Sn2SbTe4 (Fdd2) / SevenNet-0 (machine-learned potential) / shear modulus (VRH average) 7.33 GPa / modulus of elasticity (Hill average) 19.81 GPa / ω_max(Γ) of the simulation cell 140.9 cm-1 / Poisson's ratio from the Hill-averaged bulk and shear moduli 0.351 / longitudinal sound speed in the polycrystalline material 2.367 km s⁻¹ / polycrystalline shear wave velocity 1.135 km s⁻¹